Simulation summary

- tetragonal Ni$_3$Co$_3$Mg$_2$C$_2$ (P$\bar{4}$m2): SCAN (remark: doubtful: a missing or small moment may come from starting with too little spin, or none) DOS near E$_F$ (about ±0.2 eV) 0.601 states/eV per atom
- InBSb2 (R3m): r2SCAN DOS near E$_F$ (about ±0.2 eV) 0.152 states/eV per atom, average Fermi velocity 4.405 10⁵ m/s
- tetragonal CSi$_3$ (P$\bar{4}$m2), applied [100]–[001] shear of +1.5%: GFN1-xTB (tight binding) DOS near E$_F$ (about ±0.2 eV) 0.102 states/eV per atom, E$_{strained}$ − E$_{unstrained}$ 1.036 meV per atom, shear stress 1.339 GPa
- orthorhombic NiCoSi$_2$ (Pmc2$_1$), at 3 GPa: PBE DOS near E$_F$ (about ±0.2 eV) 0.337 states/eV per atom
- rhombohedral Fe$_2$O$_3$ (R$\bar{3}$c), -0.8% (0001) biaxial strain: PBEsol (remark: doubtful: the cells may be in different spin or electronic states, so their differences needn't come from the stated change) DOS near E$_F$ (about ±0.2 eV) 1.524 states/eV per atom, E$_{strained}$ − E$_{unstrained}$ 53.14 meV per atom, mean in-plane stress σ$_∥$ (positive = tensile) -0.565 GPa
- high-temperature hexagonal CuCsCl$_3$, at 3 GPa: r2SCAN+rVV10 DOS near E$_F$ (about ±0.2 eV) 0.609 states/eV per atom, spin polarization around the Fermi energy -99.99 %, largest local spin magnetic moment μ$_{spin}$ 0.557 μB [experiment: CuCsCl3 (phase not stated) at ambient pressure: ordered moment 0.58 μB (for Cu, 4.2 K, neutron diffraction)]
- trigonal Nb$_4$Cr$_2$C$_3$ (P$\bar{3}$m1): PBEsol (remark: doubtful) DOS near E$_F$ (about ±0.2 eV) 0.651 states/eV per atom
- tetragonal Ti$_2$Zr$_2$HfN$_5$ (I4/mmm), -1.2% (110) biaxial strain: PBE DOS near E$_F$ (about ±0.2 eV) 0.408 states/eV per atom, E$_{strained}$ − E$_{unstrained}$ 6.417 meV per atom, mean in-plane stress σ$_∥$ (positive = tensile) -7.527 GPa
- antiperovskite InCo$_3$N, uniaxial [111] strain of +2%: RPBE DOS near E$_F$ (about ±0.2 eV) 0.560 states/eV per atom, spin polarization around the Fermi energy -48.05 %, largest local spin magnetic moment μ$_{spin}$ 1.016 μB, E$_{strained}$ − E$_{unstrained}$ 3.122 meV per atom, applied uniaxial stress (σ > 0 for tension) 4.378 GPa
- hexagonal Ga$_2$Y (P6/mmm), uniaxial [0001] strain of -1.5%: r2SCAN DOS near E$_F$ (about ±0.2 eV) 0.359 states/eV per atom, average Fermi velocity 6.868 10⁵ m/s, E$_{strained}$ − E$_{unstrained}$ 2.050 meV per atom
- L12 ScPt3 (Pm-3m): PBEsol DOS near E$_F$ (about ±0.2 eV) 0.660 states/eV per atom, average Fermi velocity 3.980 10⁵ m/s, orientationally averaged unscreened plasma frequency 4.874 eV, orientation-averaged ρλ product 10.29 10⁻¹⁶ Ω m²
- monoclinic AlGaSb$_2$ (Cm), applied [100]–[010] shear of +3.38%: PBE DOS near E$_F$ (about ±0.2 eV) 0.404 states/eV per atom, average Fermi velocity 9.125 10⁵ m/s, E$_{strained}$ − E$_{unstrained}$ 3.618 meV per atom, shear stress 1.368 GPa
- SnGe (I-4m2), +2.4% uniaxial strain along [110]: PBE DOS near E$_F$ (about ±0.2 eV) 0.472 states/eV per atom, average Fermi velocity 12.01 10⁵ m/s, applied uniaxial stress (σ > 0 for tension) 2.299 GPa
- tetragonal Al$_3$HgLa (I4mm): AM05 (remark: doubtful) DOS near E$_F$ (about ±0.2 eV) 0.378 states/eV per atom
- MoReS2Se2 (P3m1), at 4.5 GPa: r2SCAN DOS near E$_F$ (about ±0.2 eV) 0.406 states/eV per atom
- trigonal MoW$_2$HfN$_4$ (P$\bar{3}$m1), -1.2% (11$\bar{2}$0) biaxial strain: r2SCAN DOS near E$_F$ (about ±0.2 eV) 0.333 states/eV per atom, E$_{strained}$ − E$_{unstrained}$ 7.125 meV per atom, mean in-plane stress σ$_∥$ (positive = tensile) -8.976 GPa